Simulation summary

Task: estimate the r2SCAN, for the best-conducting or the mean polarisation result for the lithium zirconium nitride Li2Zr3N4 in P-3m1.
Answer: photon energy at which the interband ε_2 reaches 1 for the best-conducting or the mean polarization 0.78 eV and lowest plasmon energy for the most conductive or the average polarisation 0.65 eV

Task: estimate the r2SCAN, for the best-conducting or the mean polarisation result for the sodium niobium oxide Na4NbO4 in I-42m.
Answer: photon energy at which the interband ε_2 reaches 1 for the best-conducting or the mean polarization 0.57 eV and lowest plasmon energy for the most conductive or the average polarisation 2.04 eV

Task: estimate the r2SCAN, for the best-conducting or the mean polarisation result for the calcium gallium nitride CaGaN in P4/nmm.
Answer: photon energy at which the interband ε_2 reaches 1 for the best-conducting or the mean polarization 0.51 eV

Task: estimate the r2SCAN, for the best-conducting or the mean polarisation result for Bi3Ho8O8Te in P-3m1.
Answer: photon energy at which the interband ε_2 reaches 1 for the best-conducting or the mean polarization 1.02 eV

Task: estimate the r2SCAN, for the best-conducting or the mean polarisation result for T′-PdLa2O4.
Answer: photon energy at which the interband ε_2 reaches 1 for the best-conducting or the mean polarization 1.23 eV and lowest plasmon energy for the most conductive or the average polarisation 0.94 eV

Q: What does r2SCAN, for the best-conducting or the mean polarisation give for Y2NBr2 in P-3m1?
A: The photon energy at which the interband ε_2 reaches 1 for the best-conducting or the mean polarization is 1.18 eV.

Q: What does r2SCAN+rVV10, for the best-conducting or the mean polarisation give for NaSc2ZrO2N2 in R-3m?
A: The photon energy at which the interband ε_2 reaches 1 for the best-conducting or the mean polarization is 0.59 eV and the lowest plasmon energy for the most conductive or the average polarisation is 2.08 eV.

Q: What does PBEsol, for the best-conducting or the mean polarisation give for Ti2Mg4O3N3 in P-3m1 (wavelength: 555, thickness: 200)?
A: The photon energy at which the interband ε_2 reaches 1 for the best-conducting or the mean polarization is 0.89 eV.

Task: estimate the r2SCAN+rVV10, for the best-conducting or the mean polarisation result for the scandium zirconium nitride ScZrN2 in P6_3/mmc.
Answer: photon energy at which the interband ε_2 reaches 1 for the best-conducting or the mean polarization 0.50 eV

Q: What does r2SCAN+rVV10, for the best-conducting or the mean polarisation give for Hf4AlSe4S4 in F-43m?
A: The photon energy at which the interband ε_2 reaches 1 for the best-conducting or the mean polarization is 0.35 eV.

Task: estimate the r2SCAN, for the best-conducting or the mean polarisation result for Ga4In6Sc2Bi4O21 in Cm.
Answer: photon energy at which the interband ε_2 reaches 1 for the best-conducting or the mean polarization 2.04 eV and lowest plasmon energy for the most conductive or the average polarisation 1.87 eV

Task: estimate the r2SCAN, for the best-conducting or the mean polarisation result for the calcium tantalum oxide CaTa3O6 in Immm.
Answer: photon energy at which the interband ε_2 reaches 1 for the best-conducting or the mean polarization 0.42 eV and lowest plasmon energy for the most conductive or the average polarisation 0.96 eV

Q: What does r2SCAN+rVV10, for the best-conducting or the mean polarisation give for the gallium hafnium nitride GaHfN2 in P3m1?
A: The photon energy at which the interband ε_2 reaches 1 for the best-conducting or the mean polarization is 0.80 eV and the lowest plasmon energy for the most conductive or the average polarisation is 2.59 eV.

Q: What does r2SCAN, for the best-conducting or the mean polarisation give for the barium oxide Ba13O12 in Immm?
A: The photon energy at which the interband ε_2 reaches 1 for the best-conducting or the mean polarization is 1.30 eV and the lowest plasmon energy for the most conductive or the average polarisation is 1.15 eV.

Q: What does r2SCAN, for the best-conducting or the mean polarisation give for the barium strontium oxide Ba4SrO4 in I4mm?
A: The photon energy at which the interband ε_2 reaches 1 for the best-conducting or the mean polarization is 0.71 eV.

Q: What does r2SCAN, for the best-conducting or the mean polarisation give for 3R-TaS2 in R3m?
A: The photon energy at which the interband ε_2 reaches 1 for the best-conducting or the mean polarization is 1.95 eV and the lowest plasmon energy for the most conductive or the average polarisation is 1.16 eV.